Simulation summary

compound  space group  functional  binding energy of the exciton by the Wannier-Mott model [eV]  radius of the exciton by the Wannier-Mott model [Å]
As2Na2TeZn3  P63mc, no. 186  the Wannier-Mott model (on r²SCAN's masses and permittivity)  0.011  74.4